Calculated properties

When the reaction Al(CH3)* + F* + CH4(g) → Al(CH3)2* + HF(g) at the added Al atom (originally bonded to 5 F) on α-AlF3(01-12) with a single AlF3 ad-unit (surface area of 1.92 nm² per cell) is calculated with RPBE//r²SCAN+rVV10 (remark: not checked against measurements), the reaction energy of the ligand's uptake is 2.00 eV.

When the reaction Hf(OCH3)2* + F* + CH3OH(g) → Hf(OCH3)3* + HF(g) at a top Hf atom (originally bonded to 5 F and 1 O) on amorphous HfO2 surface with an F coverage of 6.7 nm⁻² (surface area of 1.19 nm² per cell) is calculated with rev-vdW-DF2//r²SCAN+rVV10 (remark: not checked against measurements; one patch of a glass that a learned potential made; the surface is metastable, as it has a lower form), the reaction energy of the ligand's uptake is 0.28 eV.

When the reaction AlCl3* + TMEDA(g) → AlCl3(TMEDA)* (TMEDA = tetramethylethylenediamine) at a top Al atom (originally bonded to 3 O) on bare amorphous Al2O3 (1.11 nm² cell) is calculated with rev-vdW-DF2//r²SCAN+rVV10 (remark: not checked against measurements; a state may be metastable; one patch of a glass that a learned potential made), the reaction energy of the ligand's uptake is -1.00 eV.

We ran HSE06-D3(BJ)//r²SCAN+rVV10 on the reaction HfH2* + F* + SiH4(g) → HfH3* + SiH3F(g) at a top Hf atom (originally bonded to 6 F) on HfF4(100) facet (surface area of 1.52 nm² per cell) (remark: not checked against measurements) and found that its reaction energy of the ligand's uptake is 0.97 eV.

We ran rev-vdW-DF2//r²SCAN+rVV10 on the reaction Y* + F* + H2(g) → YH* + HF(g) at a top Y atom (originally bonded to 8 F) on YF3(010) (1.66 nm² cell) (remark: not checked against measurements) and found that its reaction energy of the ligand's uptake is 2.39 eV.

We ran r²SCAN+rVV10 on the reaction HfBr* + F* + HBr(g) → HfBr2* + HF(g) at a top Hf atom (originally bonded to already come out onto the surface, 6.3 Å from its site, and has 6 F) on fluorinated monoclinic HfO2(-111), with 18.3 F per nm² (in a rebuilt form of the surface, 1.31 nm² cell) (remark: not checked against measurements; the surface has many rebuilt forms, and lower ones may exist; the surface is metastable, as it has a lower form) and found that its reaction energy of the ligand's uptake is 0.26 eV.

When the reaction Co* + Cl* + HCOOH(g) → Co(HCOO)* + HCl(g) at a top Co atom (originally bonded to 5 Cl) on CoCl2(10-14) (1.49 nm² cell) is calculated with ωB97M-V//r²SCAN+rVV10 (remark: not checked against measurements), the reaction energy of the ligand's uptake is 0.18 eV.

When the reaction HfI3* + F* + SiI4(g) → HfI4* + SiFI3(g) at a top Hf atom (originally bonded to 6 F) on amorphous HfF4 (a-HfF4) (surface area of 1.39 nm² per cell) is calculated with rev-vdW-DF2//r²SCAN+rVV10 (remark: not checked against measurements; a state may be metastable; one site of one small amorphous model), the reaction energy of the ligand's uptake is 0.51 eV.

When the reaction Ga(hfac)* + F* + Hhfac(g) → Ga(hfac)2* + HF(g) at a top Ga atom (originally bonded to 5 F) on amorphous GaF3 (a-GaF3) (surface area of 1.39 nm² per cell) is calculated with RPBE//r²SCAN+rVV10 (remark: not checked against measurements; crowded by its periodic images; one site of one small amorphous model), the reaction energy of the ligand's uptake is 1.49 eV.

We ran r²SCAN+rVV10 on the reaction Zr* + F* + CH4(g) → Zr(CH3)* + HF(g) at a top Zr atom (originally bonded to 6 F) on amorphous ZrF4 (1.39 nm² cell) (remark: not checked against measurements; one site of one small amorphous model) and found that its reaction energy of the ligand's uptake is 2.56 eV.